Crystal & Symmetry & System & Method & Remark & Result \\
\hline
β-Si3N4(0001) with 6.0 NH2 and 6.0 NH per nm² & - & etch step (*N)2TiF2 + H2O(g) → (*N)TiF2(OH) + *NH (H2O breaking the Ti-N back bond; once the site has reacted with 1 HF; Ti in place of the reacting Si atom; the site also has a dative bond to *NH2), 1.50 nm² cell & HSE06-D3(BJ)//r2SCAN+rVV10 & not checked against measurements & binding energy of the reactant to the surface (negative if bound) -0.49 eV; energy of reaction (infinitely separated reactants to product) -0.11 eV \\
bare W(110) & - & ordered monolayer of the phosphonic acid C4H11O3P (R-PO(OH)2 → RPO3H* + ½ H2, R = butyl) & BEEF-vdW on rev-vdW-DF2 geometries & this kind of calculation missed its lab check & packing density with the lowest energy per molecule among 3.54, 4.04 and 4.72 4.72 molecules/nm² \\
the second intermediate in the aqueous cleavage of the Si-Ge bond of SiH2(OH)-Ge(GeH3)3 (a cluster model of SiGe) by HF2⁻ & - & 3 further explicit waters, etchant at 1 mol/L, associative path; at this point: with the bond broken and a new group on the center & ωB97M-V/SMD//B3LYP-D4 & - & charge of the central Si in Knizia's intrinsic atomic orbital scheme 1.44 e; IAO charge on the leaving Ge -0.43 e; Si-F Wiberg bond order (new bond) 0.61 \\
surface reaction CH2CHCHCO* + O* ⟶ CHCHCHCO* + OH* on the Ru(0001) slab & - & - & harmonic transition-state theory on RPBE//rev-vdW-DF2 & - & log10 of the forward reaction rate per site in s⁻¹ at unit coverages and 200 °C -3.8; log10 of the forward reaction rate per site in s⁻¹ at unit coverages and 300 °C -0.8; log10 of the forward reaction rate per site in s⁻¹ at unit coverages and 400 °C 1.3; log10 of the reverse rate constant in s⁻¹ at 300 °C, per site at unit coverages 2.3 \\
gas-phase reaction AlH3(AsH3) → AlH3 + AsH3 & - & - & a collision-limit estimate on CCSD(T)//PBE0-D3(BJ) & not checked against measurements & common logarithm of an upper bound on the high-pressure-limit rate constant in s⁻¹ at 200 °C 11.4; common logarithm of an upper bound on the high-pressure-limit rate constant in s⁻¹ at 300 °C 12.2; common logarithm of an upper bound on the high-pressure-limit rate constant in s⁻¹ at 400 °C 12.7 \\
missing oxygen atom in amorphous In-Zn oxide with an In-to-Zn atomic ratio of 1:3 & - & averaged over sites & DD-PBE0 + transition-state theory with r2SCAN prefactors & a learned potential made the glass; not checked against measurements & log10 k_hop(100 °C) in s⁻¹, minimum-E_m vacancy jump, vacancy charge +2 5.4; log10 k_hop(250 °C) in s⁻¹, minimum-E_m vacancy jump, vacancy charge +2 7.6; log10 k_hop(400 °C) in s⁻¹, minimum-E_m vacancy jump, vacancy charge +2 8.8 \\
SiO2 on (001)-oriented Si & - & Si dangling bond (backed by three Si, a model of the Pb1 centre) with added SH near the interface, 0.7 Å on the silicon side of interface no. 2 & r²SCAN & one site in one model; the site was built around H, so may be tight; a lower structure may be missing; not checked against measurements & passivation reaction energy (negative if exothermic) exchanging atoms with orthorhombic S8 and H2 molecules (Fermi level at mid-gap of Si) -1.37 eV; reaction energy for passivation by H2S with release of 1/2 H2 (E_F at Si mid-gap, negative = exothermic) -1.09 eV \\
C2 on Rh(211) & - & - & rev-vdW-DF2 & this method missed its lab check & energy of formation from CH4(g) and H2(g) 2.44 eV \\
HF-adsorbed fluorinated rutile TiO2(110) (rearranged, terminal + bridging F, 5.2 HF/nm²) & - & surface area of 1.15 nm² per cell & r2SCAN+rVV10 & a rebuilt layer, which a real surface needn't reach; sensitive to the slab's thickness & E_vac(modified) − E_vac(unmodified), each relative to the potential deep in the slab -0.03 eV \\
the gas-phase oxidative addition Rh(acac)(CO) + NH3 → RhH(acac)(NH2)(CO) & - & acac: acetylacetonate & ωB97X-D3(BJ) & - & atomic charge of Rh in the first reactant from Hirshfeld population analysis 0.26 e; R_N–H (reacting bond in reactant 2) 1.01 Å; Mayer bond index for the N-H bond that reacts in the second reactant 1.00; Hirshfeld charge on N in the second reactant -0.33 e \\
melt-quenched amorphous InGaZnO4 (quench rate 3 K/ps) & - & Zn atom (bonded to 4 O; 3.16 Å from the defect) at interstitial H (charge -1; as a hydroxyl; nearest metals Ga at 2.6 Å, Ga at 2.6 Å, Zn at 3.1 Å, Zn at 3.1 Å and Zn at 3.2 Å) & HSE06 on r2SCAN geometries & such values missed their lab check; a learned potential made the glass; metals trap two of the electrons, and in HSE06 such forms are almost never as stable as charge +1; includes a lasting rearrangement of the glass & ⁶⁷Zn C_Q -20.7 MHz \\
hexagonal gallium mononitride & - & Vac_Ga-Zr_Ga pair, in the lowest-energy configuration along its migration path & HSE06 & a rival form or path lies close; not checked against measurements & relaxation volume ΔV_rel of the -2 charge state, Fermi energy at the valence band edge 8.2 Å3; relaxation volume (charge state -2, electron reservoir at the CBM) -4.0 Å3 \\
the gas-phase ion-pair formation e⁻ + W(SiMe3)F5 → W(SiMe3)F4⁺ + F⁻ + e⁻ & - & - & r2SCAN-D4//ωB97X-D3(BJ) & not checked against measurements; a ground state's spin is unsure & minimum energy thermochemically required for the reaction at 0 K 8.75 eV \\
gaseous SbBr2 & - & name: antimony dibromide & CCSD(T)//ωB97X-D3(BJ) & not checked against measurements; a ground state's spin is unsure & electron affinity E(optimized neutral) − E(optimized anion) 1.99 eV; VDE of the anion 3.52 eV \\
gaseous BCl2(OSiH3)⁺ & - & doublet, cation of: dichloro(siloxy)borane & ωB97X-D3(BJ) & - & zero-point vibrational energy 0.959 eV; harmonic wavenumber of the lowest-frequency vibration 108 1/cm; max. harmonic vib. freq. 2368 1/cm \\
amorphous indium-gallium oxide (1:1 In:Ga) & - & In atom (bonded to 5 O; 3.47 Å from the defect) at an O vacancy (charge 0; the missing O was bonded to 3 Ga; nearest metals Ga at 1.5 Å, Ga at 1.7 Å, Ga at 2.5 Å, In at 3.0 Å and Ga at 3.3 Å) & HSE06 on r2SCAN geometries & such values missed their lab check, which had only other elements; a learned potential made the glass & ¹¹⁵In C_Q -215 MHz \\
bond scission in CH3CH* to give CH3* and CH* on NiSi(010) with a mixed Ni–Si termination (axis convention b < a < c) & - & - & optB88-vdW//rev-vdW-DF2 & not checked against measurements & reaction energy relative to isolated adsorbed species, without coadsorbate interactions -0.11 eV \\
gaseous Ta(O)H2 & - & name: dihydridooxotantalum & ωB97X-D3(BJ) & - & distance between the tantalum and oxygen atoms 1.694 Å; Ta–H interatomic distance (central atom to ligand) 1.793 Å; bond angle ∠(H–Ta–H) 119 °; H–Ta–O interatomic angle 107 ° \\
pristine RuAl(110) & - & surface Ru atom (bonded to 6 Al and 4 Ru, and to Ga of the adsorbate; level with the adsorbate-free surface's top heavy atom; one of 2 alike) beside reacted GaEt3 (split into C2H5Ga (on Al and Ru) and 2 × C2H5 (on Ru)), adsorbed at a surface density of 1.00 × 10¹⁴ per cm² & r2SCAN on r2SCAN+rVV10 geometries & other products may be lower & ground-state QTAIM charge of Ru -1.88 e; Bader charge on Ru in the core-hole state, including the charge of the hole -1.72 e; CLS_max − CLS_min for Ru 3d5/2 over like atoms (initial state) 0.15 eV \\
short-circuited Ru(0001)/Hf0.5Zr0.5O2(111)/Ru(0001) capacitor with a polar Pca2_1 film & - & 6 cation planes thick, ordered alloy, hcp Ru strained to fit the film, abrupt single-domain model, polarization counted from cubic fluorite, with 1/2 N added for each outermost cation at its top interface, polarized away from the top interface, at the interface that the polarization points away from & r2SCAN+rVV10 & not checked against measurements & height of the first electrode layer above the film's outermost cations 3.09 Å; electrode rumpling (first atomic layer) 0.28 Å; σ_Bader (electrode half next to the interface) 5.12 e/nm²; average net Bader charge of the outermost N in the film -1.01 e; average net Bader charge of the outermost O in the film -1.25 e; height of the film's outermost N atom relative to its last cation plane 2.10 Å \\
gas-phase dissociation SiMe2(NiPr2) → SiMe2 + NiPr2 & - & - & ωB97M-V//ωB97X-D3(BJ) & not checked against measurements & energy required to break the bond at T = 0 K 2.66 eV \\
SiGe (F-43m) with N on 3.7% of the Si sites (8.7×10²⁰ cm⁻³) & - & ordered alloy, periodic array of neutral dopants, at the undoped r2SCAN lattice, no spin-orbit coupling & r²SCAN & not checked against measurements & calculated in-gap impurity band centroid above the valence band edge 0.32 eV; calculated lower edge of the impurity band (IB) in the bandgap relative to E_V -0.20 eV; calculated top of the impurity band in the band gap, measured from the valence band maximum 0.74 eV; degree of filling of the impurity band in the forbidden gap 50 %; in-gap IB weight on N 15 %; weight on the first coordination shell of N of the impurity band (IB) within the bandgap 35 % \\
Ni(dmap)2 adsorbed on Ni(111) & - & dmap: 1-dimethylamino-2-propoxide & optB88-vdW//rev-vdW-DF2 & the same calculation in rev-vdW-DF2 missed its lab check & binding energy to the surface (negative if bound) -2.53 eV; ΔE_form, energy zero set by solid Ni and CH4, H2O, NH3 and H2 gases 7.03 eV \\
gas-phase reaction Rh(MeCp)(CO)2 + NH3 → Rh(NH2)(CO)2 + MeCpH & - & - & PBE0-D3(BJ) & not checked against measurements; the saddle lies below the separated products; the barrier from the reactants' complex may be much higher & one-step activation enthalpy at 298 K relative to the separated reactants 114.0 kJ mol⁻¹; entropy of the transition state relative to the separated reactants at 298 K and 1 bar, single step -148 J/(mol K) \\
H at an O vacancy site in amorphous Ga Zn oxide with Ga and Zn in the atomic ratio 2:1 & - & site with 3 Ga neighbours, averaged over 8 sites & HSE06 & a learned potential made the glass; not checked against measurements; leaves out levels buried in the valence band; some of its traps are shallow in r2SCAN, and may ionise in a larger cell & E_d − E_C (filled KS defect level), q = -1 -1.87 eV \\
a-HfO2 with a surface OH coverage of 6.7 per nm² & - & reaction OH* + PhPO3H2 → C6H6O3P* + H2O (with further changes of bonds; PhPO3H2 = phenylphosphonic acid), A = 1.19 nm² per cell & r2SCAN+rVV10 & one patch of a glass that a learned potential made & H–O separation at the saddle point for the bond that forms 1.16 Å; Hf–O separation at the saddle point for the bond that forms 2.12 Å; O–H separation at the saddle point for the bond that breaks 1.25 Å; Hf–O separation at the saddle point for the bond that breaks 2.20 Å; lower bound on the saddle-point imaginary frequency 65 1/cm \\
surface decomposition of SiHI2* to SiI2* + H* on the Si termination of TiSi2(111) in the C54 phase & - & - & rev-vdW-DF2 & - & transition-state Si–H bond length for the bond being broken 2.27 Å; transition-state imaginary-mode wavenumber with immobile slab atoms, sign dropped 110 1/cm; net Bader charge of the adsorbate at the transition state -0.79 e; zero-point vibrational energy correction to the forward reaction barrier -0.05 eV \\
amorphous Al2O3 with 7.2 OH per nm² & - & Xe atom (no bond to the surface) of reacted XeF2 (split into Xe (with no bond to the surface) and 2 × F (on Al)), coverage 0.90 per nm² & r2SCAN ΔSCF on r2SCAN+rVV10 geometries & not checked against measurements; one small patch, and a learned potential made the glass; the surface is metastable, as it has a lower form; other products may be lower & Xe 3d5/2 BE shift from Xe with 2 bonded F neighbors in XeF2 vapor -3.90 eV; initial-state Xe 3d5/2 chemical shift referenced to Xe bonded to 2 F atoms in the free XeF2 molecule -3.10 eV; Xe 3d5/2 BE shift due to final-state effects, referenced to Xe with 2 bonded F neighbors in XeF2 vapor -0.80 eV \\
wet-etch step in which HF in water breaks the Si-O bond of the SiO2 cluster model Si(OH)3-OSi(OH)3 & - & 1 M etchant, 3 more waters treated explicitly, associative channel, distinct from the lowest-lying path found & ωB97M-V/SMD//B3LYP-D4 & this method missed its lab check & Gibbs energy of activation at 25 °C taken as the largest increase from the reactants or any preceding minimum 63.4 kJ mol⁻¹ \\
hexagonal La2O3 & P-3m1 & Cr on La's site, in its lowest form at each charge & DD-r2SCAN & the supercell may bias an open shell's anisotropy; not checked against measurements & strain derivative of the defect formation energy, dE_f/dε, for biaxial tension in the (001) plane, q = -1, E_F at the VBM -63 meV/%; strain derivative of the defect formation energy for uniaxial stress along [100] (tensile strain positive), charge state -1, E_F at the VBM, minimum over defect orientations -60 meV/%; max ∂E_form/∂ε for [100] uniaxial stress, tension positive, maximum taken over orientations, charge state q = -1, ε_F = VBM 12 meV/% \\
an isolated pair of neutral Au and Hg atoms & - & lowest electronic state found, relative to the separate atoms & scalar-relativistic PBE0 & not checked against measurements & interatomic potential at 1 Å 379.1 eV; interatomic potential at 1.1 Å 244.9 eV; interatomic potential at 1.2 Å 160.0 eV; interatomic potential at 1.3 Å 104.9 eV; interatomic potential at 1.4 Å 69.23 eV; interatomic potential at 1.5 Å 45.36 eV \\
gas-phase reaction Sb(NHtBu)3 → Sb(NHtBu)2 + NHtBu & - & - & r2SCAN-D4//PBE0-D3(BJ) & not checked against measurements & bond dissociation enthalpy, ΔH_298 233.8 kJ mol⁻¹ \\